crystal, symmetry, theory, result
Co4GaGeTi2, #166, r2SCAN, "abs. cross section per particle volume (small sphere in water, 400–700 nm) 5.6 μm²/μm³; abs. cross section per particle volume (small sphere in water, 700–1350 nm) 3.1 μm²/μm³"
BaK2O4Os, #119, r2SCAN shifted to the HSE06 gap, theoretical absorption onset relative to the band gap 0.40 eV; direct absorption onset at α = 10 μm⁻¹ 4.32 eV; α_dir(589 nm) 1.8 per μm; theoretical maximum power conversion efficiency of a 0.5 μm thick solar cell from direct absorption 12.0 %
NiPt4Ag, P4/mmm, r2SCAN, E_form -0.1 eV/atom
LaSbTe, P4/nmm, r2SCAN+rVV10, interband imaginary permittivity ε″ at 3 eV 10; interband imaginary permittivity ε″ at 5 eV 11